When a R3̄c neodymium aluminate (011̄2)/Cm AlGa₃N₄ (010) [wurtzite (11-20)] stack is calculated with r2SCAN+rVV10, the shortest interatomic distance across the interface is 1.77 angstrom.
We ran r2SCAN meta-GGA on hexagonal GaN₂Ti₅Zn₂ (space group P6̄m2, no. 187) and found that its incompressibility is 143 GPa.
When Pm3̄m LaZn (100)/I4̄2d cadmium germanium arsenide (100) is calculated with r2SCAN+rVV10 with HSE06 band edges (remark: this method failed a lab check: a barrier's change between two metals on one substrate), the n-type Schottky barrier height is -0.206 eV and the p-type Schottky barrier height is 0.660 eV.
When Fd-3m NdPt2(110) on F-43m ZnS(110) is calculated with r2SCAN+rVV10, the shortest interatomic distance across the interface is 2.44 angstrom and the interface dipole barrier is -0.810 eV.
When an AuCo/hafnium oxide stack is calculated with r2SCAN meta-GGA (remark: a learned potential made the glass; this method failed a lab check: effective work function on HfO₂), the effective workfunction Φ_eff is 4.64 eV.
We ran r2SCAN+rVV10 on a P3̄m1 magnesium iodide (0001)/I4̄2d copper indium diselenide (101) stack and found that its interfacial work of separation is 0.173 J/m2, its shortest interatomic distance across the interface is 3.63 angstrom and its interface dipole barrier is -0.0965 eV.
When Pm3̄m lead titanate (100) on top of Fm3̄m SnF₃ (100) is calculated with r2SCAN+rVV10 with HSE06 band edges, the valence-band edge of PbTiO₃ above that of SnF₃ is -0.0481 eV and the conduction-band edge of PbTiO₃ above that of SnF₃ is -1.31 eV.
When a P6₃mc aluminum nitride (101̄0)/Pmc2₁ AlInN₂ (100) [wurtzite (11-20)] stack, coincidence cell 2 is calculated with r2SCAN+rVV10, the interfacial work of separation is 2.23 J/m2, the shortest interatomic distance across the interface is 1.90 angstrom and the interface dipole barrier is -0.144 eV.
When Fm3̄m xenon (100) on top of P4/mmm potassium tetrachloropalladate(II) (001) is calculated with r2SCAN+rVV10 with HSE06 band edges, the valence-band edge of Xe above that of K₂PdCl₄ is -2.57 eV and the conduction-band edge of Xe above that of K₂PdCl₄ is 1.35 eV.
We ran r2SCAN meta-GGA on a (201) slab of L10 CoNi (space group P4/mmm, no. 123) and found that its surface energy per unit area is 2.53 J/m2.
We ran r2SCAN+rVV10 with HSE06 band edges on P3̄1m ditantalum nitride (101̄0)/P2₁/m zirconium triselenide (001) (remark: this method failed a lab check: a barrier's change between two metals on one substrate) and found that its n-type Schottky barrier height is 0.0643 eV and its p-type Schottky barrier height is 0.882 eV.
When the Ga₀.₈₇₅In₀.₁₂₅As/Ga₀.₈₁₂₅Al₀.₁₈₇₅As interface, (001) orientation, at the in-plane lattice constant of GaAs is calculated with HSE06 + spin-orbit coupling, the conduction-band edge of Ga0.8125Al0.1875As above that of Ga0.875In0.125As is 0.275 eV, the valence-band edge of Ga0.875In0.125As above that of Ga0.8125Al0.1875As is 0.169 eV, the calculated E_g(Ga0.875In0.125As) is 1.09 eV and the calculated E_g(Ga0.8125Al0.1875As) is 1.53 eV.
When a Fm3̄m gold (100)/Cmc2₁ Ag₂GeS₃ (110) stack is calculated with r2SCAN+rVV10, the shortest interatomic distance across the interface is 2.41 angstrom and the interface dipole barrier is -0.311 eV.
We ran r2SCAN+rVV10 with HSE06 band edges on F-43m GaSb(110) on Fm-3m Mg2Sn(110), fit 3 and found that its valence-band edge of GaSb above that of Mg₂Sn is -0.234 eV and its conduction-band edge of GaSb above that of Mg₂Sn is 0.339 eV.
When Fm3̄m thorium monophosphide (100)/Fd3̄m silicon (100) is calculated with r2SCAN+rVV10 with HSE06 band edges (remark: this method failed a lab check: a barrier's change between two metals on one substrate), the n-type Schottky barrier height is 0.476 eV and the p-type Schottky barrier height is 0.639 eV.
When the (221) surface of ThNi2RuBe2 (space group Cmmm) (no spin) is calculated with r2SCAN meta-GGA, the surface energy per unit area is 2.12 J/m2.
When a P4̄m2 InGaSb₂ (100) [zincblende (110)]/Pnma yttrium fluoride (010) stack is calculated with r2SCAN+rVV10, the interfacial work of separation is 0.321 J/m2, the shortest interatomic distance across the interface is 2.61 angstrom and the interface dipole barrier is 0.0791 eV.
When orthorhombic O₁₀Si₂Zn₅ (space group C222₁, no. 20) is calculated with r2SCAN meta-GGA, the incompressibility is 110 GPa.
We ran r2SCAN meta-GGA on IrPd on amorphous HfO2 (remark: a learned potential made the glass) and found that its work function of the metal surface exposed by separating the interface is 4.68 eV and its W_sep (unrelaxed) is 1.26 J/m2.
We ran r2SCAN+rVV10 on a Pm3̄m potassium magnesium fluoride (100)/F4̄3m zinc sulfide (100) stack, coincidence cell 2 and found that its interfacial work of separation is 0.665 J/m2, its shortest interatomic distance across the interface is 2.07 angstrom and its interface dipole barrier is -0.230 eV.
When P4₂/mnm zinc fluoride (100) on top of P3̄m1 hafnium disulfide (0001) is calculated with r2SCAN+rVV10 with HSE06 band edges, the valence-band edge of ZnF₂ above that of HfS₂ is -3.23 eV and the conduction-band edge of ZnF₂ above that of HfS₂ is 1.07 eV.
We ran HSE06 + spin-orbit coupling on the In₀.₅Ga₀.₅As₀.₅P₀.₅/In₀.₃₇₅Al₀.₅₆₂₅Ga₀.₀₆₂₅As₀.₁₂₅P₀.₈₇₅ interface, (001) orientation, at the in-plane lattice constant of GaAs and found that its conduction-band edge of In₀.₃₇₅Al₀.₅₆₂₅Ga₀.₀₆₂₅As₀.₁₂₅P₀.₈₇₅ above that of In₀.₅Ga₀.₅As₀.₅P₀.₅ is 0.204 eV, its valence-band edge of In₀.₅Ga₀.₅As₀.₅P₀.₅ above that of In₀.₃₇₅Al₀.₅₆₂₅Ga₀.₀₆₂₅As₀.₁₂₅P₀.₈₇₅ is 0.573 eV, its calculated E_g(In₀.₅Ga₀.₅As₀.₅P₀.₅) is 1.32 eV and its calculated E_g(In₀.₃₇₅Al₀.₅₆₂₅Ga₀.₀₆₂₅As₀.₁₂₅P₀.₈₇₅) is 2.10 eV.
We ran r2SCAN+rVV10 on F-43m CdTe(111)B on P63/mmc MoTe2(0001) and found that its interfacial work of separation is 0.348 J/m2, its shortest interatomic distance across the interface is 2.85 angstrom and its interface dipole barrier is 0.464 eV.
When Cmcm ZrSi2(010) on Pmc21 AlGaN2(100) [wurtzite (11-20)] is calculated with r2SCAN+rVV10 (remark: this method failed a lab check: work of separation), the interfacial work of separation is 3.16 J/m2.